Computed values

Al$_{3}$Ir$_{4}$Mg (#123) was studied in r2SCAN, where its magnetic moment equals 0.0 μ_B/atom.
Zr10Sb6I (P-31m) was studied in r2SCAN+rVV10, where its magnetic moment equals 0.0 μ_B/atom.
Within r2SCAN+rVV10, Ni$_{2}$Cs$_{3}$P$_{2}$ (#12) is found to have a magnetic moment of 0.0 μ_B/atom.
Au$_{5}$Rb (#191) was studied in r2SCAN+rVV10, where its magnetic moment equals 0.0 μ_B/atom.
H$_{5}$O$_{2}$F (#5) was studied in r2SCAN, where its magnetic moment equals 0.0 μ_B/atom.
nadorite (PbSbO$_{2}$Cl) was studied in r2SCAN+rVV10, where its magnetic moment equals 0.0 μ_B/atom.
Within r2SCAN, Hg3Se (P4/mmm) is found to have a magnetic moment of 0.0 μ_B/atom.
SnRuLa (#129) was studied in PBEsol, where its magnetic moment equals 0.0 μ_B/atom.
TaSe$_{2}$ (#227) was studied in r2SCAN, where its magnetic moment equals 0.0 μ_B/atom.
Within r2SCAN, Sn$_{2}$Pt$_{2}$Nb (#160) is found to have a magnetic moment of 0.0 μ_B/atom.
Nb2Ru (P-3m1) was studied in r2SCAN, where its magnetic moment equals 0.0 μ_B/atom.
Within rev-vdW-DF2, ZnO$_{2}$H$_{2}$ (#4) is found to have a magnetic moment of 0.0 μ_B/atom.
Bi$_{3}$TeI (#160) was studied in rev-vdW-DF2, where its magnetic moment equals 0.0 μ_B/atom.
AcTe$_{2}$ (#129) was studied in r2SCAN+rVV10, where its magnetic moment equals 0.0 μ_B/atom.
Ca7Tl2N2Te (Cmmm) was studied in r2SCAN+rVV10, where its magnetic moment equals 0.0 μ_B/atom.
CuSrSi (#198) was studied in r2SCAN, where its magnetic moment equals 0.0 μ_B/atom.
Bi$_{2}$PtPd (#164) was studied in r2SCAN, where its magnetic moment equals 0.0 μ_B/atom.
half-Heusler MgLiAs was studied in r2SCAN, where its magnetic moment equals 0.0 μ_B/atom.
CuCaSb (#194) was studied in r2SCAN, where its magnetic moment equals 0.0 μ_B/atom.
Within r2SCAN+rVV10, LuLi$_{3}$F$_{6}$ (#146) is found to have a magnetic moment of 0.0 μ_B/atom.
Within r2SCAN, CdLiBS$_{3}$ (#1) is found to have a magnetic moment of 0.0 μ_B/atom.
TaLi$_{2}$NaSe$_{4}$ (#121) was studied in r2SCAN, where its magnetic moment equals 0.0 μ_B/atom.
Within optB86b-vdW, ZrTe5 (Cmcm) is found to have a magnetic moment of 0.0 μ_B/atom.
Within r2SCAN, SnTiRa$_{2}$O$_{6}$ (#225) is found to have a magnetic moment of 0.0 μ_B/atom.
Within r2SCAN, In$_{2}$NiSr (#63) is found to have a magnetic moment of 0.0 μ_B/atom.
Within r2SCAN+rVV10, AcTlTe$_{2}$ (#123) is found to have a magnetic moment of 0.0 μ_B/atom.
Within r2SCAN+rVV10, MgLi$_{2}$TeBr$_{2}$ (#36) is found to have a magnetic moment of 0.0 μ_B/atom.
CoLaGe$_{2}$Si (#107) was studied in r2SCAN, where its magnetic moment equals 0.0 μ_B/atom.
Y$_{2}$Cl$_{3}$ (#12) was studied in r2SCAN+rVV10, where its magnetic moment equals 0.0 μ_B/atom.
AgC$_{4}$N$_{3}$ (#167) was studied in r2SCAN, where its magnetic moment equals 0.0 μ_B/atom.
Within r2SCAN, Hf$_{2}$SrN$_{3}$ (#164) is found to have a magnetic moment of 0.0 μ_B/atom.
Tl2TiO3 (Cmcm) was studied in r2SCAN+rVV10, where its magnetic moment equals 0.0 μ_B/atom.